First-principles data

amorphous InGaZnO4 of low density (5.53 g/cm³), In atom (neighbours O at 2.06, 2.13, 2.14, 2.19 and 2.22 Å; nearest metal Ga at 3.00 Å; 3.96 Å from the defect) at an O vacancy (charge +2; the missing O was bonded to 3 In and 1 Ga; nearest metals In at 1.7 Å, Ga at 2.5 Å, In at 2.5 Å, In at 2.6 Å and Zn at 3.0 Å) by LAK ΔSCF on r2SCAN geometries (remark: not checked against measurements; a learned potential made the glass; includes a lasting rearrangement of the glass; without the cell's charged background, about 0.2 eV higher per unit of positive charge) → core-level In 3d binding-energy shift (relative to its element's mean in the defect-free film) 0.19 eV